- InSrNaBr$_4$ (space group Imma): r2SCAN+rVV10 Bader volume averaged over Na sites 9.4 Å3, Bader volume averaged over Sr sites 20.6 Å3, Bader volume averaged over In sites 32.6 Å3, Bader volume averaged over Br sites 43.5 Å3
- Zn$_5$Rh$_2$ (space group Pbam): r2SCAN meta-GGA Bader volume averaged over Rh sites 17.6 Å3, Bader volume averaged over Zn sites 13.3 Å3
- Zn$_4$P$_6$N$_{12}$S (space group I$\bar{4}$3m): r2SCAN meta-GGA Bader volume averaged over Zn sites 11.4 Å3, Bader volume averaged over P sites 3.4 Å3, Bader volume averaged over N sites 14.9 Å3, Bader volume averaged over S sites 29.1 Å3
- NpIn$_2$Ba$_3$O$_9$ (space group P$\bar{3}$m1): r2SCAN+U Bader volume averaged over Ba sites 23.2 Å3, Bader volume averaged over In sites 11.1 Å3, Bader volume averaged over Np sites 13.4 Å3, Bader volume averaged over O sites 13.9 Å3
- Ag2AlSnSe4 (space group I-4): r2SCAN+rVV10 Bader volume averaged over Ag sites 23.8 Å3, Bader volume averaged over Al sites 6.5 Å3, Bader volume averaged over Sn sites 25.8 Å3, Bader volume averaged over Se sites 33.8 Å3
- DyAg(C2O4)(SO4)·H2O (space group C2/m): r2SCAN+rVV10 Bader volume averaged over Ag sites 19.5 Å3, Bader volume averaged over Dy sites 12.9 Å3, Bader volume averaged over H sites 1.7 Å3, Bader volume averaged over C sites 4.6 Å3, Bader volume averaged over S sites 3.5 Å3, Bader volume averaged over O sites 15.2 Å3
- Sc4IrPt5 (space group C2/m): r2SCAN meta-GGA Bader volume averaged over Sc sites 9.6 Å3, Bader volume averaged over Ir sites 21.2 Å3, Bader volume averaged over Pt sites 21.8 Å3
- K4Ru2OCl10 (space group I4/mmm): r2SCAN+rVV10 Bader volume averaged over K sites 20.4 Å3, Bader volume averaged over Ru sites 12.2 Å3, Bader volume averaged over O sites 11.9 Å3, Bader volume averaged over Cl sites 29.0 Å3
- TlCr2Br6 (space group P-31m): r2SCAN+U+rVV10 Bader volume averaged over Tl sites 32.6 Å3, Bader volume averaged over Cr sites 11.1 Å3, Bader volume averaged over Br sites 35.9 Å3
- Ta$_9$O$_{25}$As (space group I$\bar{4}$): r2SCAN meta-GGA Bader volume averaged over Ta sites 9.3 Å3, Bader volume averaged over As sites 7.3 Å3, Bader volume averaged over O sites 14.8 Å3
- Pb2(BO3)F (space group P63/m): r2SCAN meta-GGA Bader volume averaged over Pb sites 24.4 Å3, Bader volume averaged over B sites 1.6 Å3, Bader volume averaged over O sites 15.7 Å3, Bader volume averaged over F sites 15.2 Å3
- CuCa$_3$ (space group Pnma): r2SCAN meta-GGA Bader volume averaged over Ca sites 22.7 Å3, Bader volume averaged over Cu sites 62.1 Å3
- TaTiLa$_2$N$_5$ (space group Cmc2$_1$): r2SCAN meta-GGA Bader volume averaged over La sites 17.9 Å3, Bader volume averaged over Ti sites 8.1 Å3, Bader volume averaged over Ta sites 10.5 Å3, Bader volume averaged over N sites 13.9 Å3
- MnMoVTi (space group P4mm): r2SCAN meta-GGA Bader volume averaged over Ti sites 10.9 Å3, Bader volume averaged over V sites 11.8 Å3, Bader volume averaged over Mo sites 19.6 Å3, Bader volume averaged over Mn sites 16.7 Å3
- Rb2Ac2HfSe6 (space group C2/m): r2SCAN+rVV10 Bader volume averaged over Rb sites 30.0 Å3, Bader volume averaged over Ac sites 26.0 Å3, Bader volume averaged over Hf sites 13.7 Å3, Bader volume averaged over Se sites 40.7 Å3
- Zn$_6$Au$_2$Pd (space group C2/m): r2SCAN meta-GGA Bader volume averaged over Pd sites 17.9 Å3, Bader volume averaged over Au sites 19.8 Å3, Bader volume averaged over Zn sites 12.5 Å3